| Formula | Space group | Case | experiment | Method | Remark | Result |
|---|---|---|---|---|---|---|
| the gas-phase ion-pair formation e⁻ + SnFCl → SnF⁺ + Cl⁻ + e⁻ | - | - | - | PBE0-D3(BJ)//ωB97X-D3(BJ) | not checked against measurements | 0 K thermochemical limit for the reaction 7.79 eV |
| hexagonal Co | No. 194 | decohesion at a (0001) layer of phosphorus atoms substituting for cobalt, Γ_P = 4.78 nm⁻² (1 per 4 primitive 2D cells), cell charge q = 0, cleavage between atomic planes spaced by 1.98 Å, pre-cleavage state with P in the host | - | GGA-PBEsol | - | Bader charge on P -0.38 e; minimum P-Co distance 2.427 angstrom; μ(P) 0.02 Bohr magnetons; dilation normal to the plane of the sheet -0.03 angstrom |
| orthorhombic PtSi(111) surface | No. 62 | outer planes as cut: Pt/Si/Si/Pt at depths of 0.0/0.1/0.2/0.3 Å, axes: 5.7 × 3.6 × 6.0 Å | PtSi (Pnma): work function = 4.97 eV | optB88-vdW//rev-vdW-DF2 | not checked against measurements | E<sub>vac</sub> − E<sub>F</sub> 4.96 eV |
| pristine W(110) | - | (cyclopentadienyl)tris(dimethylamido)hafnium adsorbed on a full inhibitor layer of butanoic acid (bound by nPrCOOH → C4H7O* + O* + ½ H2; 4.0 per nm²), less one molecule per cell,, A = 1.48 nm² per cell | - | transition-state theory on optB88-vdW//r2SCAN+rVV10 | not checked against measurements; with estimated vibrations | Arrhenius E<sub>des</sub> for intact molecular desorption at 250 °C 1.65 eV; log10 of the rate constant for non-dissociative desorption in s⁻¹ at 150 °C 4.3; log10 of the rate constant for non-dissociative desorption in s⁻¹ at 250 °C 8.1; log10 of the rate constant for non-dissociative desorption in s⁻¹ at 350 °C 10.6 |
| amorphous Al2O3 with 7.2 OH per nm² | - | band of the bend of OH bonded to two Al (the 6th highest in wavenumber of 6 such; one mode per cell), 1.1 nm² cell | - | r2SCAN+rVV10 | one small patch, and a learned potential made the glass | contribution of the assigned motion to the band 72 % |
| free pair of neutral gallium and krypton atoms | - | different orbitals for different spins, lowest state found | - | scalar-relativistic r2SCAN | - | ⟨S**2⟩ at r = 3.25 Å 0.76 |
| bare monoclinic ZrO2(-111) | - | etch step CF3I(g) → CF3 (on 1 O and 1 Zr) + I (on 2 Zr) (CF3I breaking its C-I bond), 1.33 nm² cell | - | r2SCAN+rVV10 | - | out-of-plane dipole change per cell with the reaction products still adsorbed (relative to the surface before reaction, positive outwards) -0.38 e Å |
| amorphous InGaZnO4 of low density (5.24 g/cm³) | - | O atom (bonded to 2 Ga and 1 Zn at 1.81 to 2.25 Å), defect-free, quenched sample 2 | - | r²SCAN | such values missed their lab check; a learned potential made the glass | ¹⁷O quadrupolar coupling constant C_Q 5.55 MHz; quadrupole asymmetry parameter η 0.56 |
| CH<sub>2</sub>C(CH)CH<sub>2</sub>_ads on ruthenium (10-11) | - | - | - | RPBE//rev-vdW-DF2 | the same calculation in rev-vdW-DF2 missed its lab check | formation energy relative to CH<sub>4</sub>(g) and H<sub>2</sub>(g) 4.29 eV |
| RuAl (110) surface, bare before adsorption, with 23.9 × 10¹⁴ F atoms/cm² adsorbed | - | surface area of 1.00 nm² per cell | - | r2SCAN+rVV10 | a rebuilt layer, which a real surface needn't reach; r2SCAN+rVV10's magnetism here may be an artefact | Q<sub>Bader</sub> (mean) of added F bound to 2 Al -0.89 e; mean F-Al bond length for added F bonded to 2 Al 1.800 angstrom |
| gas-phase dissociative ionization e⁻ + Si(O)MeCl → Si(O)Me + Cl⁺ + 2 e⁻ | - | - | - | r2SCAN-D4//ωB97X-D3(BJ) | not checked against measurements | 0 K thermochemical limit for the reaction 17.53 eV |
| amorphous In-Zn oxide (In:Zn = 1:1) | - | H atom (neighbours In at 1.79 Å (which has 4 O), In at 2.29 Å (5 O); nearest O at 2.93 and 2.99 Å) at an O vacancy holding one H (charge +1; as H on metal; the missing O was bonded to 2 In and 1 Zn; nearest metals In at 2.0 Å, Zn at 2.1 Å, In at 2.2 Å, In at 3.1 Å and Zn at 3.7 Å) | - | LAK on r2SCAN geometries | such values missed their lab check, which had only other elements; a learned potential made the glass | ²H quadrupole coupling C_Q (eQV_zz/h) 0.060 MHz; quadrupole asymmetry parameter η 0.13 |
| polar orthorhombic (Pca21) Hf0.5Zr0.5O2 with Nd on 12.5% of the cation sites and compensating vacancies on 3.12% of the O sites | - | stress-free, one quasi-random Hf14Zr14Nd4O62 cell, lowest unconstrained path found for polarization reversal in 32 formula units | - | r²SCAN | not checked against measurements | polarisation switching barrier 63.2 meV per formula unit |
| gas-phase reaction WF5(OiPr) → WF5 + OiPr | - | - | - | a collision-limit estimate on CCSD(T)//PBE0-D3(BJ) | not checked against measurements | upper-bound log10 k(p→∞) at 200 °C, with k in s⁻¹ -24.6; upper-bound log10 k(p→∞) at 300 °C, with k in s⁻¹ -16.8; upper-bound log10 k(p→∞) at 400 °C, with k in s⁻¹ -11.3 |
| Si | - | complex formed by N in an interstitial position and a substitutional Sb dopant (N<sub>i</sub>–Sb<sub>Si</sub>), charge +1, spin 1/2, about Cs symmetry, nucleus: Si with 1 N at 1.73 Å and 2 Si at 2.29 Å, with the most spin | - | HSE | sensitive to the k-mesh | spin density integrated over the atom's Voronoi cell 0.422 electrons; s-orbital spin population in the atom's PAW sphere 0.019 electrons; net p-electron spin within the atom's projector augmented-wave sphere 0.147 electrons; atomic d spin population ρ<sub>d</sub> (PAW sphere) 0.002 electrons |
| amorphous Si<sub>3</sub>N<sub>4</sub> surface carrying 4.3 × 10¹⁴ NH<sub>2</sub>/cm² and 4.3 × 10¹⁴ NH/cm² | - | band of the symmetric N-H stretch of hydrogen-bonded NH2 bonded to Si (mixed with the antisymmetric N-H stretch of weakly hydrogen-bonded NH2 bonded to Si; one mode per cell), in-plane cell area of 1.2 nm² | - | r2SCAN+rVV10 | one small patch, and a learned potential made the glass | d<sub>avg</sub> of the bonds involved in the stretching mode 1.008 angstrom; Cartesian interatomic force constant along the bond 42.8 eV/Å²; contribution of the assigned motion to the band 68 %; H···N hydrogen bond distance 2.13 angstrom |